DFT results

Calculations on Re on Hf's site in monoclinic HfO2 [P21/c] (net spin 2 μB at charge +1 and 3 μB at charge 0) with r2SCAN + one-dimensional multiphonon theory with HSE06 coupling (remark: a lower electronic state was found; the host also self-traps holes; from an extrapolated curve; depends on where the coupling is taken; such values missed their lab check badly, and real capture can be far faster) yield a direct multiphonon capture cross-section at 300 K (hole capture at charge 0) of 1.7e-18 cm².